At the r2SCAN+SOC level, Si2 Sn1 (space group I-4m2, #119) (under biaxial strain of -0.75% in the (001) plane) shows a theoretical min. direct gap of 0.373 eV.